rev-vdW-DF2//r²SCAN+rVV10 predicts that Cl/Pd(111) with 15.3 Cl atoms nm⁻² adsorbed on the originally clean surface (A = 0.79 nm² per surface cell) (remark: a rebuilt layer, which a real surface needn't reach; its electronic state is in doubt; r2SCAN+rVV10 missed its lab check on level shifts; r2SCAN+rVV10's magnetism here may be an artefact) has a WF of 6.07 eV and a shift in work function (ΔΦ) caused by the surface modification of 0.57 eV.
rev-vdW-DF2//r²SCAN+rVV10 predicts that F/Ag(100) with 12.0 F atoms nm⁻² adsorbed on the originally clean surface (A = 1.33 nm² per surface cell) (remark: a rebuilt layer, which a real surface needn't reach; r2SCAN+rVV10 missed its lab check on level shifts) has a WF of 6.04 eV and a shift in work function (ΔΦ) caused by the surface modification of 1.51 eV.